Computed values

Calculations on the gas-phase dissociative ionization e⁻ + MgPhCl → MgPh⁺ + Cl + 2 e⁻ with ωB97M-V//ωB97X-D3(BJ) (remark: not checked against measurements) yield a thermochemical threshold Eth(0 K) of 11.42 eV. With optB88-vdW//rev-vdW-DF2, we obtain for MoO2I2 adsorbed on Mo(321) precovered with 5.4 Si per nm² (1.11 nm² cell) (remark: the same calculation in rev-vdW-DF2 missed its lab check on clean surfaces; it may split as it lands) an adsorption energy E_ads (negative = bound) of -4.43 eV. Calculations on the reaction RuF5* → RuF4* + F* on Ru/Si-terminated CsCl-type RuSi(110) with 16.5 Ru per nm² preadsorbed (A = 0.97 nm²) with r²SCAN+rVV10//rev-vdW-DF2 (remark: the same calculation in rev-vdW-DF2 missed its lab check on clean surfaces' barriers; the program warned about an electronic state; it may split as it lands) yield an energy barrier for the surface reaction from the adsorbed initial state of 0.41 eV. Calculations on dissolved Nb in ZrN (Fm-3m) (rich limits set by the pure elements or spontaneous vacancies, ignoring other compounds) with optB86b-vdW on r²SCAN geometries (remark: not checked against measurements) yield an equilibrium interstitial diffusion activation energy Q in the Zr-rich limit, measured from its lowest-energy site of 10.08 eV and an equilibrium interstitial diffusion activation energy Q in the N-rich limit, measured from its lowest-energy site of 12.90 eV. With r²SCAN, we obtain for a freestanding 1.66 nm (101) film of iridium monosilicide (#62) (24 atomic layers, Ir termination top and bottom, bulk-truncated d12(Ir–Si) = 0.21 Å) (remark: not checked against measurements; magnetic here, unlike the bulk, perhaps spuriously) a formation energy per atom relative to the parent bulk crystal at 0 K of 0.255 eV/atom and a (E − E_bulk)/A at 0 K (A the nominal surface area) of 2.40 J m⁻². With r²SCAN+rVV10, we obtain for a threefold-coordinated Ge with a dangling bond, bonded to two Ge and one Si, near the interface of SiO2 on strain-relaxed Si0.25Ge0.75(001) (0.5 Å into the Si0.25Ge0.75 from interface 2, total charge 0, reaction: Ge• + H2O → Ge-OH + H) (remark: one path at one site in one model; the released atom ends up bonded, not free; an end point may not be fully relaxed; more than one step, with one saddle converged; not checked against measurements) an Ea (forward) of 1.81 eV. With r²SCAN+rVV10//rev-vdW-DF2, we obtain for the reaction Rh(EtCp)(cod)* → Rh(cyclo[C(CHCH3)CHCHCHCH])(cod)* + H* on Rh(111) precovered with 10.2 H per nm² (1.57 nm² cell, cod: 1,5-cyclooctadiene) (remark: the same calculation in rev-vdW-DF2 missed its lab check on clean surfaces' barriers; any barrier to entering the layer is left out; the slab's lower magnetic state isn't used) a saddle-point energy with respect to the gaseous reactant of -1.54 eV. With RPBE//r²SCAN+rVV10, we obtain for the etch step (*Si)2(*SiI)SiI + H2O(g) → (*Si)2(*SiI)Si(OH) + HI(g) (H2O replacing I) on Si(100)-(2×1), with one I on each dimer atom (1.18 nm² cell) (remark: r2SCAN+rVV10 missed its lab check on barriers; a higher saddle may lie on the way; includes the strain of a crowded layer) an energy barrier from the adsorbed reactants to the transition state of 1.23 eV, an E(TS) − E(separated reactants) of 1.28 eV, a backward barrier from the surface-bound products of 1.65 eV and an overall activation energy (maximum energy rise from any state to any later state, desorption included) of 1.28 eV.